First-principles data

Within r2SCAN, Bi$_{2}$Cu$_{8}$S$_{9}$ in R$\bar{3}$m, rhombohedral is found to have a formation energy of -0.3 eV per atom.
Ag$_{2}$BaS$_{4}$Si in I222, orthorhombic was studied in r2SCAN+rVV10, where its formation energy equals -1.1 eV per atom.
Within r2SCAN+rVV10, Au3Cl3F4 in P-1 is found to have a formation energy of -0.8 eV per atom.
Cs3CdTl5 in Cmcm was studied in r2SCAN+rVV10, where its formation energy equals -0.2 eV per atom.
Cl$_{6}$CrK$_{2}$Na in Fm$\bar{3}$m, cubic was studied in r2SCAN+U+rVV10, where its formation energy equals -1.9 eV per atom.
ilmenite NaO$_{3}$Sb in R$\bar{3}$, rhombohedral was studied in optB86b-vdW, where its formation energy equals -1.7 eV per atom.
Br$_{5}$F$_{2}$KMo$_{2}$ in C2, monoclinic was studied in r2SCAN, where its formation energy equals -1.4 eV per atom.
AgLuSn in P$\bar{6}$2m, hexagonal was studied in r2SCAN, where its formation energy equals -0.5 eV per atom.